First-principles data

r2SCAN run on CsKWO4 (Cmcm) finished: E_f = -2.35 eV/atom
r2SCAN run on kotoite-type cadmium orthoborate finished: theoretical energy band gap = 2.11 eV
r2SCAN run on LiCeRh2P2 (P-3m1) finished: density = 7.32 g/cm³, E_hull (compound itself excluded from the hull) = 22 meV/atom, E_coh per atom = 5.01 eV/atom, DOS(E_F) = 0.52 per eV per atom
PBEsol run on SrPdP (P-6m2) finished: transport spin polarisation P_t (negative for minority spin) = 0.0 %, intermediate plasma frequency ω_p normalized to the smallest ω_p = 8.9
PBEsol run on Ti4AlSiC2 (P-6m2) finished: cell volume per atom = 13.1 Å^3/atom
r2SCAN run on KTlSe (P213) finished: E_f = -0.84 eV/atom
HSE06 run on Li3BiTe3 (R3c) finished: theoretical minimum vertical gap between the valence and conduction bands = 2.34 eV
HSE06 run on ZnWN2 (P6_3/mmc) finished: theoretical energy band gap = 0.91 eV